| Formula | Symmetry | Case | Method | Remark | Result |
|---|---|---|---|---|---|
| beta-Si3N4 | P63/m | Si on N's site next to interstitial H, charge -1, spin 1/2, on the N site with 3 Si at a mean 1.74 Å, about C1 symmetry, nucleus: Si with 4 N at 1.70 to 1.74 Å, 4.05 Å from the atom with the most spin | DD-PBE0 on HSE06 geometries | this charge is never the stable one; the isotropic part lacks core polarization | ²⁹Si a<sub>iso</sub> -17.5 MHz; b(²⁹Si) (A∥ = a + 2b) -0.81 MHz |
| amorphous-phase InGaZnO<sub>4</sub> | - | Zn atom (bonded to 5 O at 1.90 to 2.43 Å), defect-free, quenched sample 3 | HSE06 on r2SCAN geometries | such values missed their lab check; a learned potential made the glass; the sign means little, as η is near 1 | ⁶⁷Zn quadrupole coupling constant (C_Q) 40.7 MHz |
| reaction Ta(N(CH3)2)2* → Ta(N(CH3)2)* + N(CH3)2* on Al-terminated Al3Ta(110) | - | - | rev-vdW-DF2 | - | length of the breaking Ta-N bond in the transition state 3.47 Å; imaginary frequency of the transition state (magnitude, rigid slab) 44 1/cm; net charge on the adsorbate at the saddle point (Bader partitioning) -0.98 e; change in forward activation energy on including zero-point energy -0.04 eV |
| substitution step from [Ta(HPO<sub>4</sub>)(OH)<sub>3</sub>(H<sub>2</sub>O)<sub>2</sub>] + H<sub>3</sub>PO<sub>4</sub> to [Ta(H<sub>2</sub>PO<sub>4</sub>)<sub>2</sub>(OH)<sub>3</sub>(H<sub>2</sub>O)] + H<sub>2</sub>O in water | - | ligand, in any protonation state: phosphate | LC-ωPBE-D3(BJ)/SMD//B3LYP-D4 with no outer waters | not checked against measurements, and ωB97M-V/SMD's mean absolute error on binding constants is 8.1 log units | logarithm of the equilibrium constant (log_10 K) at 25 °C 9.4 |
| a-InGaO (In:Ga = 2:1) | - | In atom (bonded to 6 O at 2.07 to 2.62 Å), defect-free, quenched sample 1 | r2SCAN with semicore states | such values missed their lab check, which had only other elements; a learned potential made the glass | indium-115 quadrupolar coupling C_Q 294 MHz |
| H at an interstitial site in amorphous In-Ga oxide (In:Ga = 1:2 at. ratio) | - | mean over sites, Fermi level at the conduction band minimum, against ½H2 | HSE06 | a learned potential made the glass; not checked against measurements; some of its traps are shallow in r2SCAN, and may ionise in a larger cell | E^f (q = -1) 0.63 eV |
| amorphous In-Ga-Zn oxide (In:Ga:Zn = 2:1:2) | - | O atom (bonded to 3 Zn; 3.94 Å from the defect) at interstitial H (charge +1; as a hydroxyl; nearest metals In at 2.5 Å, Ga at 2.7 Å, In at 2.7 Å, In at 2.9 Å and Ga at 2.9 Å) | HSE06 on r2SCAN geometries | such values missed their lab check; a learned potential made the glass | ¹⁷O quadrupolar coupling constant C_Q 3.87 MHz |
| SiH<sub>2</sub>Br<sub>2</sub>* → SiHBr<sub>2</sub>* + H* on Mo(111) | - | - | optB88-vdW//rev-vdW-DF2 | the same calculation in rev-vdW-DF2 missed its lab check; it probably has a faster way to split; the saddle is mainly another motion than the bond's breaking; further bonds break past the saddle | activation barrier relative to the adsorbed reactant 0.03 eV; E<sub>a</sub>,app (from the gas-phase reactant) -0.91 eV |
| hydroxylated (101) surface of α-cristobalite SiO<sub>2</sub>, 4.9 OH nm⁻², all single silanols | - | reaction O-Mo(NMe2)3* → O-Mo(NMe2)(NMeCH2)* + HNMe2 (hydrogen transfer between ligands; following O-H* + Mo(NMe2)4 → O-Mo(NMe2)3* + HNMe2; the grafted Mo is bonded to one O of the surface), 1.63 nm² cell | r2SCAN+rVV10 | - | zero-point correction to the activation barrier -0.12 eV; difference in zero-point energy between the separated products and the reactant state (products minus reactant) -0.06 eV |
| a-InGaO (In:Ga = 1:1) | - | O atom (bonded to 2 In and 1 Ga; 2.78 Å from the defect) at an O vacancy holding one H (charge -1; as H on metal; the missing O was bonded to 2 In and 1 Ga; nearest metals Ga at 1.7 Å, In at 2.3 Å, In at 2.4 Å, Ga at 3.1 Å and In at 3.2 Å) | r2SCAN | such values missed their lab check; a learned potential made the glass; metals trap two of the electrons, and in HSE06 such forms are almost never as stable as charge +1 | ¹⁷O quadrupolar coupling constant C_Q -5.51 MHz; electric field gradient asymmetry parameter 0.86 |
| H interstitial near the interface between HfO<sub>2</sub>/SiO<sub>2</sub> and Si<sub>0.75</sub>Ge<sub>0.25</sub>(001) strained to Si | - | 0.5 Å into the Si0.75Ge0.25 from interface 4, the lower (001) face of Si0.75Ge0.25 against SiO2, bonded to 1 Si at charge +1, bonded to 1 Si at charge -1 | HSE06 | one site in one model | net spin polarization N↑ − N↓ in charge state 0 1 Bohr magnetons; nearest-neighbour distance of the H atom (H–Si), q = 0 1.504 Å; IAO charge of the H atom, charge state 0 -0.16 e; Hirshfeld spin on the main spin-bearing atom, Si, q = 0 0.39 Bohr magnetons |
| wurtzite GaN | P63mc | N on Ga's site, net spin 1 μB at charge +1 and 0 μB at charge 0 | DD-r2SCAN | from an extrapolated curve; such barriers missed their lab check, and real ones can be far lower | height of the crossing point above the initial-state minimum in the configuration coordinate diagram, hole capture at q = 0 1.27 eV |
| HfSi (hafnium silicide) | Pnma | (011) slab, outer planes as cut: Hf2/Si2/Si2/Hf2 at depths of 0.0/0.8/1.5/2.3 Å, axes: 6.9 × 3.8 × 5.2 Å | RPBE//rev-vdW-DF2 | not checked against measurements | work function 3.19 eV |
| amorphous Si<sub>44</sub>N<sub>62</sub>H<sub>26</sub> (a model of SiN:H at 20 at.% H concentration) | - | reaction Si-N + H2O → Si-OH + H-N of one molecule with one Si-N bond, lowest found in a search over such bonds | r2SCAN+rVV10 | barely checked against measurements; the glass is a bond-switching model; probably about 0.2 eV too low, to judge by coupled cluster on molecules; includes a lasting rearrangement of the glass | TS energy (relative to the isolated molecule and bare glass) -0.08 eV |
| Hf<sub>0.5</sub>Zr<sub>0.5</sub>O<sub>2</sub> (polar orthorhombic Pca2₁) doped with Sc on 12.5% of the cation sublattice and charge-balanced by vacancies on 3.12% of O sites | - | (111) film at +2% biaxial strain, one quasi-random Hf14Zr14Sc4O62 cell, single domain, axis 1 the long one and 3 along the polarization as counted from fluorite | r2SCAN+rVV10 | not checked against measurements; the polar phase is strongly distorted | piezoelectric stress coefficient e<sub>31</sub> -0.26 C m⁻²; piezoelectric stress coefficient e<sub>32</sub> -2.06 C m⁻²; piezoelectric stress coefficient e<sub>15</sub> -0.10 C m⁻²; piezoelectric stress coefficient e<sub>24</sub> 0.54 C m⁻² |
| bare anatase TiO2(101) | - | ordered monolayer of the amine C12H27N (R-NH2 → RNH2*, R = dodecyl), 3.45 molecules per nm², 2 per cell | rev-vdW-DF2 | this kind of calculation missed its lab check | coating thickness t (highest atom of the surface before coating to highest atom of the monolayer, H ignored) 10.9 Å |
| Ge(100)(2×1) with two H atoms per dimer (one on each Ge) | - | etch step (*Ge)2(*GeH)GeF + HCl(g) → (*Ge)(*GeH)GeClF + *GeH (HCl breaking the Ge-Ge back bond), 1.28 nm² cell | r2SCAN+rVV10 | - | change in surface-normal dipole per cell at the TS vs. the pre-reaction surface (outward positive) -0.21 e Å; Hirshfeld charge on the reacting Cl atom at the transition state -0.24 e; Hirshfeld charge on the reacting H atom at the transition state -0.04 e; change in surface-normal dipole per cell with products adsorbed vs. the pre-reaction surface (outward positive) -0.14 e Å |
| Ir(111) surface with a 1/4 ML (2×2) oxygen overlayer in fcc hollow sites | - | I atom (bonded to 3 Ir of the surface; accepting an H bond from O) of reacted HI (split into I (on Ir) and H (on O)), coverage 0.98 per nm² | RPBE ΔSCF on r2SCAN+rVV10 geometries | not checked against measurements; other products may be lower | I 3d5/2 binding energy plus the adsorbate-free surface's work function minus the 3d5/2 binding energy of I bonded to H in gaseous HI -2.29 eV |
| isolated neutral Cl–Ca atom pair | - | lowest electronic state found, head-on collision, by centre-of-mass energy | scalar-relativistic CCSD(T) | not checked against measurements | apsis of the collision at 3000 eV 0.2974 Å |
| an isolated pair of neutral Zr and Nb atoms | - | lowest electronic state found, relative to the separate atoms | scalar-relativistic LDA | not checked against measurements | energy relative to the separated atoms at R = 0.3 Å 9968.7 eV; energy relative to the separated atoms at R = 0.35 Å 6707.0 eV; energy relative to the separated atoms at R = 0.4 Å 4764.1 eV; energy relative to the separated atoms at R = 0.45 Å 3380.6 eV; energy relative to the separated atoms at R = 0.5 Å 2413.3 eV; energy relative to the separated atoms at R = 0.6 Å 1333.0 eV |
| a-In-Ga-Zn-O (In:Ga:Zn = 3:2:1) containing an H_i defect | - | charge +1, as a hydroxyl whose O is bonded to In at 2.12 Å, In at 2.26 Å, with the next O 1.8 Å from H | r2SCAN | a learned potential made the glass; this method's wavenumbers just missed their lab check | harmonic vibrational frequency of the O-H stretch 3466 1/cm; r(O–H) 0.976 Å; q<sub>Bader</sub>(H) 0.59 e |
| free-standing ZrO<sub>2</sub> slab (parent phase: polar orthorhombic Pca21, orientation: (010), cation layers: 5) | - | polar axis c, bare | PBEsol on r2SCAN+rVV10 geometries | not checked against measurements; it may have no barrier to the lower form; only metastable | specific surface energy (mean of both faces) 1.88 J/m2; E − E(bulk monoclinic P21/c) 681.1 meV per cation; absolute vacuum-level difference between the two surfaces 0.05 eV |
| overlayer of Cl atoms on C49-TiSi<sub>2</sub>(021) (Si termination, a < c < b) | - | 1.36 nm² cell | rev-vdW-DF2 | not checked against measurements | adlayer formation energy per adsorbate at 0.7/nm², with gas-phase Cl<sub>2</sub> as the reference state -2.36 eV; adlayer formation energy per adsorbate at 3.7/nm², with gas-phase Cl<sub>2</sub> as the reference state -2.32 eV; adlayer formation energy per adsorbate at 5.2/nm², with gas-phase Cl<sub>2</sub> as the reference state -2.24 eV; adlayer formation energy per adsorbate at 7.4/nm², with gas-phase Cl<sub>2</sub> as the reference state -2.13 eV |
| a-InZnO (In:Zn = 1:2) | - | Zn atom (bonded to 4 O; to 5 O without the defect; 2.41 Å from the defect) at an O vacancy (charge +2; the missing O was bonded to 3 In and 2 Zn; nearest metals Zn at 2.2 Å, In at 2.4 Å, In at 2.4 Å, Zn at 2.4 Å and In at 2.6 Å) | r2SCAN | such values missed their lab check; a learned potential made the glass | ⁶⁷Zn quadrupole coupling constant (C_Q) 20.0 MHz; electric field gradient asymmetry parameter 0.69 |